AlInN2 (space group P-4m2) by PET-OMat-S (machine-learned potential) -> cell volume per atom 13.1 Å³ per atom
fcc Ir by optB88-vdW -> density of electronic states g(E) within roughly 0.2 eV on either side of the Fermi level 0.939 states/eV per atom, average vF 7.739 10⁵ m/s